Within TASK on r²SCAN geometries, InGaZnO4 (R3m) with Ce on 11.1% of the Ga sites (1.4×10²¹ cm⁻³) (crystal with Ga and Zn in separate layers, periodic array of neutral dopants, at the undoped r2SCAN lattice, no spin-orbit coupling) (remark: not checked against measurements; dopant states pin the Fermi level, so the carrier count is an estimate) is found to have a mean energy of the third-lowest majority-spin Ce f level in the conduction band (above the valence band edge) of 4.90 eV, a bottom of the third-lowest majority-spin Ce f level in the conduction band (above the valence band edge) of 4.89 eV, a top of the third-lowest majority-spin Ce f level in the conduction band (above the valence band edge) of 4.91 eV, a filling of the third-lowest majority-spin Ce f level in the conduction band of 0.0 % and a share on Ce of the third-lowest majority-spin Ce f level in the conduction band of 97 %.